Simulation summary

[PBEsol] Al8CoPt2Ru5 in I4/mmm: formation energy = -0.8 eV/atom
[MACE-MPA-0 (machine-learned potential)] Lu4Te3SO3 in C2: formation energy = -2.4 eV/atom
[HSE06] Hf3InP in Cmcm: formation energy = -0.7 eV/atom
[MACE-MPA-0 (machine-learned potential)] GaGe2Ir in Cmcm: formation energy = -0.2 eV/atom
[WC] CsI4MgRb in I4mm: formation energy = -1.5 eV/atom
[PBEsol] AlIn3P2Sb2 in Cmm2: formation energy = -0.1 eV/atom
[HSE06] LaSSeTl in R3m: formation energy = -1.7 eV/atom
[HSE06] CdHg2Se3 in Cc (remark: doubtful: it includes the strain energy of another functional's geometry): formation energy = -0.5 eV/atom
[WC] HfNi6Zn in P-6m2 (remark: doubtful: it includes the strain energy of another functional's geometry): formation energy = -0.3 eV/atom
[PET-MAD-S 1.6 (machine-learned potential)] FrH5Rb4 in Immm: formation energy = -0.2 eV/atom
[HSE06] Ca3Ge4Zn2 in C2/m (remark: doubtful: it includes the strain energy of another functional's geometry): formation energy = -0.5 eV/atom
[LDA] KAlSeS in C2 (remark: doubtful: it includes the strain energy of another functional's geometry): formation energy = -1.2 eV/atom
[r2SCAN+SOC] Ir6NbV in P-6m2: formation energy = -0.6 eV/atom
[LDA] CdHg3S2Se2 in Amm2 (remark: doubtful: it includes the strain energy of another functional's geometry): formation energy = -0.3 eV/atom
[r2SCAN] Li3NaO4 in Cm: formation energy = -1.4 eV/atom
[revTPSS] BiIn3S6 in P21/m (remark: doubtful: it includes the strain energy of another functional's geometry): formation energy = -0.5 eV/atom
[r2SCAN+rVV10] NbTi2Te2Se4 in C2/m: formation energy = -1.0 eV/atom
[MACE-MPA-0 (machine-learned potential)] Sr6HfO8 in Fm-3m: formation energy = -3.1 eV/atom
[MACE-MPA-0 (machine-learned potential)] Sn2S3Te in Pmc21, sheet, 1 layer (remark: doubtful: it includes the strain energy of another functional's geometry): formation energy = -0.3 eV/atom
[RPA@r2SCAN] MoW3 in Fm-3m: formation energy = 0.0 eV/atom
[LDA] S2Sc3Se in Immm (remark: doubtful: it includes the strain energy of another functional's geometry): formation energy = -2.1 eV/atom
[r2SCAN+rVV10] Co4Cu2Ni in R3m (remark: doubtful: it includes the strain energy of another functional's geometry): formation energy = 0.1 eV/atom
[r2SCAN] PSSb2Sc4 in Cmmm: formation energy = -1.4 eV/atom
[LDA] GaMgNi2 in P4/mmm (remark: doubtful: it includes the strain energy of another functional's geometry): formation energy = -0.4 eV/atom